GGA-PBEsol run on La2CoGaO6 in R-3 finished: magnetic moment per atom = 0.0 μ_B/atom
r²SCAN run on Mg4NO4Sc in I4/mmm, No. 139 finished: magnetic moment per atom = 0.0 μ_B/atom
r²SCAN run on O7Sc2Ti2 in C2/m, No. 12 finished: magnetic moment per atom = 0.0 μ_B/atom
r2SCAN+rVV10 run on As2PdSr in Cmcm, No. 63 finished: magnetic moment per atom = 0.0 μ_B/atom